PBEsol on r2SCAN+rVV10 geometries run on perovskite cell of 8 SrTiO₃ units with 4 of its strontium atoms replaced by calcium, one quasi-random cell, (110) film clamped to the lattice of SrRuO3, space group P1, pseudocubic axes a ≤ b (remark: not checked against measurements; functionals give different space groups; for one orientation of the dopants) finished: ⟨Z*_aa⟩ of Ti = 6.80 e, mean Born effective charge Z*_bb of Ti = 5.82 e, average c-axis Born charge of titanium = 6.69 e, ⟨Z*_aa⟩ of O = -3.11 e, mean Born effective charge Z*_bb of O = -2.80 e, average c-axis Born charge of oxygen = -3.08 e
PBEsol on r2SCAN+rVV10 geometries run on (La, Al) co-substituted perovskite SrTiO₃ (1 La on Sr sites and 1 Al on Ti sites per 4 formula units), most stable of the configurations considered, (001) layer under -3% equibiaxial strain, sp. gr. P2, a ≤ b (pseudocubic) (remark: not checked against measurements; for one orientation of the dopants) finished: ⟨Z*_aa⟩ of Ti = 6.47 e, mean Born effective charge Z*_bb of Ti = 6.79 e, average c-axis Born charge of titanium = 5.96 e, ⟨Z*_aa⟩ of Al = 3.91 e, mean Born effective charge Z*_bb of Al = 3.83 e, average c-axis Born charge of aluminum = 3.91 e
PBEsol on r2SCAN+rVV10 geometries run on Sn-substituted anatase TiO₂ (1 Sn on Ti sites per 8 formula units), epitaxial (001) film at 0% misfit strain, P-42m symmetry, axes referred to the undistorted anatase cell, a ≤ b (remark: not checked against measurements) finished: ⟨Z*_aa⟩ of Ti = 6.35 e, mean Born effective charge Z*_bb of Ti = 6.35 e, average c-axis Born charge of titanium = 5.52 e, ⟨Z*_aa⟩ of Sn = 4.74 e, mean Born effective charge Z*_bb of Sn = 4.74 e, average c-axis Born charge of tin = 4.82 e
PBEsol on r2SCAN+rVV10 geometries run on rutile TiO₂ with 1 Ti replaced by Mg and 2 by Sb in a supercell of 8 formula units, lowest-energy config. found, stress = 0, s.g. Imm2, ideal-rutile axes a ≤ b (remark: not checked against measurements) finished: ⟨Z*_aa⟩ of Ti = 5.52 e, mean Born effective charge Z*_bb of Ti = 5.52 e, average c-axis Born charge of titanium = 6.42 e, ⟨Z*_aa⟩ of Sb = 5.57 e, mean Born effective charge Z*_bb of Sb = 5.57 e, average c-axis Born charge of antimony = 5.42 e
PBEsol on r2SCAN+rVV10 geometries run on rutile cell of 12 TiO₂ formula units with 2 Ti replaced with B and 1 O atom removed, minimum-energy configuration among those examined, no residual stress, sp. gr. P1, rutile parent-cell axes (a ≤ b) (remark: not checked against measurements; the rutile cell is partly reconstructed; the rutile cell can't hold a distortion that may lower it) finished: ⟨Z*_aa⟩ of Ti = 5.67 e, mean Born effective charge Z*_bb of Ti = 5.82 e, average c-axis Born charge of titanium = 6.36 e, ⟨Z*_aa⟩ of B = 2.92 e, mean Born effective charge Z*_bb of B = 1.95 e, average c-axis Born charge of boron = 3.66 e
PBEsol on r2SCAN+rVV10 geometries run on anatase TiO₂ co-doped with 1 Sc and 1 V on Ti sites per 8 formula units, space group P-42m, lowest-energy configuration sampled, fully relaxed at zero pressure, a ≤ b in the parent anatase frame (remark: not checked against measurements) finished: ⟨Z*_aa⟩ of Ti = 6.62 e, mean Born effective charge Z*_bb of Ti = 6.62 e, average c-axis Born charge of titanium = 5.81 e, ⟨Z*_aa⟩ of Sc = 5.17 e, mean Born effective charge Z*_bb of Sc = 5.17 e, average c-axis Born charge of scandium = 4.17 e
PBEsol on r2SCAN+rVV10 geometries run on perovskite cell of 4 SrTiO₃ units with 1 of its strontium atoms replaced by barium, (001) film clamped to the lattice of SrMoO3, space group Pmm2, pseudocubic axes a ≤ b (remark: not checked against measurements; for one orientation of the dopants) finished: ⟨Z*_aa⟩ of Ti = 6.46 e, mean Born effective charge Z*_bb of Ti = 6.46 e, average c-axis Born charge of titanium = 7.15 e, ⟨Z*_aa⟩ of O = -3.03 e, mean Born effective charge Z*_bb of O = -3.03 e, average c-axis Born charge of oxygen = -3.25 e
PBEsol on r2SCAN+rVV10 geometries run on TiO₂:Al,Cl (rutile, 1 Al_Ti + 1 Cl_O in 16 f.u.), lowest-energy configuration found, relaxed to zero stress, space group Cm, parent rutile axes with a ≤ b (remark: not checked against measurements; the rutile cell can't hold a distortion that may lower it) finished: ⟨Z*_aa⟩ of Ti = 5.72 e, mean Born effective charge Z*_bb of Ti = 5.72 e, average c-axis Born charge of titanium = 7.25 e, ⟨Z*_aa⟩ of Al = 3.78 e, mean Born effective charge Z*_bb of Al = 3.78 e, average c-axis Born charge of aluminum = 3.90 e
PBEsol on r2SCAN+rVV10 geometries run on rutile-structured TiO₂, (100) film at +1% biaxial strain, space group C2/m, the ideal rutile cell's axes (remark: not checked against measurements; its symmetry isn't settled) finished: ⟨Z*_aa⟩ of Ti = 6.21 e, mean Born effective charge Z*_bb of Ti = 6.42 e, average c-axis Born charge of titanium = 7.65 e, ⟨Z*_aa⟩ of O = -3.11 e, mean Born effective charge Z*_bb of O = -3.21 e, average c-axis Born charge of oxygen = -3.82 e
PBEsol on r2SCAN+rVV10 geometries run on perovskite cell of 4 SrTiO₃ units with 1 of its strontium atoms replaced by barium, (001)-oriented Pm film, misfit strain u_m = 0%, pseudocubic lattice vectors ordered a ≤ b (remark: not checked against measurements; for one orientation of the dopants) finished: ⟨Z*_aa⟩ of Ti = 6.93 e, mean Born effective charge Z*_bb of Ti = 6.93 e, average c-axis Born charge of titanium = 7.01 e, ⟨Z*_aa⟩ of O = -3.18 e, mean Born effective charge Z*_bb of O = -3.18 e, average c-axis Born charge of oxygen = -3.21 e
PBEsol on r2SCAN+rVV10 geometries run on rutile TiO₂ with 1 Ti replaced by Dy and 1 by Ta in a supercell of 8 formula units, lowest-energy configuration found, relaxed to zero stress, space group Cm, parent rutile axes with a ≤ b (remark: not checked against measurements) finished: ⟨Z*_aa⟩ of Ti = 5.70 e, mean Born effective charge Z*_bb of Ti = 5.70 e, average c-axis Born charge of titanium = 6.85 e, ⟨Z*_aa⟩ of Dy = 4.37 e, mean Born effective charge Z*_bb of Dy = 4.37 e, average c-axis Born charge of dysprosium = 5.31 e
PBEsol on r2SCAN+rVV10 geometries run on rutile TiO₂ with 1 Mg substituting for Ti and 1 Mg interstitial per 16 formula units, lowest-energy configuration found, relaxed to zero stress, space group Cm, parent rutile axes with a ≤ b (remark: not checked against measurements; the rutile cell can't hold a distortion that may lower it) finished: ⟨Z*_aa⟩ of Ti = 5.37 e, mean Born effective charge Z*_bb of Ti = 5.44 e, average c-axis Born charge of titanium = 6.93 e, ⟨Z*_aa⟩ of Mg = 2.57 e, mean Born effective charge Z*_bb of Mg = 2.22 e, average c-axis Born charge of magnesium = 2.39 e
PBEsol on r2SCAN+rVV10 geometries run on anatase TiO2 with 1 Zn for Ti and 1 interstitial Zn in 8 formula units, lowest arrangement found, stress-free, space group P1, the ideal anatase cell's axes a ≤ b (remark: not checked against measurements) finished: ⟨Z*_aa⟩ of Ti = 6.19 e, mean Born effective charge Z*_bb of Ti = 5.87 e, average c-axis Born charge of titanium = 5.44 e, ⟨Z*_aa⟩ of Zn = 2.33 e, mean Born effective charge Z*_bb of Zn = 2.32 e, average c-axis Born charge of zinc = 2.58 e
PBEsol on r2SCAN+rVV10 geometries run on TiO₂ in the rutile structure with Hf occupying 4 of the Ti sites in 8 formula units, one SQS supercell relaxed to zero stress, Cm symmetry, parent rutile axes, a ≤ b (remark: not checked against measurements) finished: ⟨Z*_aa⟩ of Ti = 5.60 e, mean Born effective charge Z*_bb of Ti = 5.60 e, average c-axis Born charge of titanium = 6.93 e, ⟨Z*_aa⟩ of Hf = 5.70 e, mean Born effective charge Z*_bb of Hf = 5.70 e, average c-axis Born charge of hafnium = 6.62 e
PBEsol on r2SCAN+rVV10 geometries run on anatase TiO2 with 1 La for Ti and 1 V for Ti in 8 formula units, lowest arrangement found, stress-free, space group Cm, the ideal anatase cell's axes a ≤ b (remark: not checked against measurements; functionals give different space groups) finished: ⟨Z*_aa⟩ of Ti = 6.56 e, mean Born effective charge Z*_bb of Ti = 6.29 e, average c-axis Born charge of titanium = 4.97 e, ⟨Z*_aa⟩ of La = 4.40 e, mean Born effective charge Z*_bb of La = 4.56 e, average c-axis Born charge of lanthanum = 5.16 e
PBEsol on r2SCAN+rVV10 geometries run on anatase TiO₂ co-doped with 2 Ga and 2 Ta on Ti sites per 8 formula units, space group C2/m, lowest-energy configuration sampled, fully relaxed at zero pressure, a ≤ b in the parent anatase frame (remark: not checked against measurements) finished: ⟨Z*_aa⟩ of Ti = 6.60 e, mean Born effective charge Z*_bb of Ti = 6.39 e, average c-axis Born charge of titanium = 4.97 e, ⟨Z*_aa⟩ of Ga = 3.80 e, mean Born effective charge Z*_bb of Ga = 3.98 e, average c-axis Born charge of gallium = 3.98 e
PBEsol on r2SCAN+rVV10 geometries run on perovskite cell of 8 BaTiO₃ units with 6 of its titanium atoms replaced by tin, single quasirandom supercell, fully relaxed at zero pressure, P4mm phase, pseudocubic lattice parameters a ≤ b ≤ c (remark: not checked against measurements) finished: ⟨Z*_aa⟩ of Ti = 5.79 e, mean Born effective charge Z*_bb of Ti = 5.79 e, average c-axis Born charge of titanium = 5.31 e, ⟨Z*_aa⟩ of O = -2.57 e, mean Born effective charge Z*_bb of O = -2.57 e, average c-axis Born charge of oxygen = -2.49 e
PBEsol on r2SCAN+rVV10 geometries run on rutile TiO₂/GeO₂ (001) superlattice, 1 and 3 cation planes in turn, stress-free, space group Cmmm, the ideal rutile cell's axes a ≤ b (remark: not checked against measurements) finished: ⟨Z*_aa⟩ of Ti = 5.43 e, mean Born effective charge Z*_bb of Ti = 5.43 e, average c-axis Born charge of titanium = 6.40 e, ⟨Z*_aa⟩ of Ge = 4.34 e, mean Born effective charge Z*_bb of Ge = 4.34 e, average c-axis Born charge of germanium = 4.74 e
PBEsol on r2SCAN+rVV10 geometries run on rutile TiO2, (101) film strained 50% of the way to the lattice of RhO2, space group P21/c, the ideal rutile cell's axes (remark: not checked against measurements) finished: ⟨Z*_aa⟩ of Ti = 6.41 e, mean Born effective charge Z*_bb of Ti = 6.27 e, average c-axis Born charge of titanium = 7.62 e, ⟨Z*_aa⟩ of O = -3.20 e, mean Born effective charge Z*_bb of O = -3.14 e, average c-axis Born charge of oxygen = -3.81 e
PBEsol on r2SCAN+rVV10 geometries run on rutile-structured TiO₂, coherent (111) epilayer on IrO₂, C2/m symmetry, axes referred to the ideal rutile cell, a ≤ b (remark: not checked against measurements; its symmetry isn't settled) finished: ⟨Z*_aa⟩ of Ti = 6.14 e, mean Born effective charge Z*_bb of Ti = 6.14 e, average c-axis Born charge of titanium = 7.41 e, ⟨Z*_aa⟩ of O = -3.07 e, mean Born effective charge Z*_bb of O = -3.07 e, average c-axis Born charge of oxygen = -3.71 e
PBEsol on r2SCAN+rVV10 geometries run on anatase TiO₂ with 1 Ti replaced by Be plus 1 Be interstitial per 16 f.u., relaxed to zero stress, lowest-energy configuration sampled, SG P1, axes as in ideal anatase, a ≤ b (remark: not checked against measurements) finished: ⟨Z*_aa⟩ of Ti = 5.89 e, mean Born effective charge Z*_bb of Ti = 6.31 e, average c-axis Born charge of titanium = 5.48 e, ⟨Z*_aa⟩ of Be = 2.10 e, mean Born effective charge Z*_bb of Be = 2.32 e, average c-axis Born charge of beryllium = 2.07 e
PBEsol on r2SCAN+rVV10 geometries run on TiO₂ in the rutile structure with Si occupying 1 of the Ti sites in 8 formula units, P-1 film in (101) orientation, in-plane lattice locked to RuO₂, ideal rutile coordinate system (remark: not checked against measurements) finished: ⟨Z*_aa⟩ of Ti = 6.05 e, mean Born effective charge Z*_bb of Ti = 5.83 e, average c-axis Born charge of titanium = 7.22 e, ⟨Z*_aa⟩ of Si = 4.76 e, mean Born effective charge Z*_bb of Si = 4.64 e, average c-axis Born charge of silicon = 5.31 e
PBEsol on r2SCAN+rVV10 geometries run on rutile TiO₂/HfO₂ (001) superlattice, (m, n) = (2, 1) cation layers, stress σ = 0, SG P21/c, ideal rutile basis, a ≤ b (remark: not checked against measurements; the rutile cell can't hold a distortion that may lower it; functionals give different space groups) finished: ⟨Z*_aa⟩ of Ti = 6.03 e, mean Born effective charge Z*_bb of Ti = 6.10 e, average c-axis Born charge of titanium = 7.15 e, ⟨Z*_aa⟩ of Hf = 5.76 e, mean Born effective charge Z*_bb of Hf = 5.79 e, average c-axis Born charge of hafnium = 6.86 e
PBEsol on r2SCAN+rVV10 geometries run on anatase TiO2 with 1 Sc for Ti and 1 V for Ti in 16 formula units, lowest arrangement found, stress-free, space group P1, the ideal anatase cell's axes a ≤ b (remark: not checked against measurements) finished: ⟨Z*_aa⟩ of Ti = 6.45 e, mean Born effective charge Z*_bb of Ti = 6.32 e, average c-axis Born charge of titanium = 5.68 e, ⟨Z*_aa⟩ of V = 6.66 e, mean Born effective charge Z*_bb of V = 6.11 e, average c-axis Born charge of vanadium = 6.12 e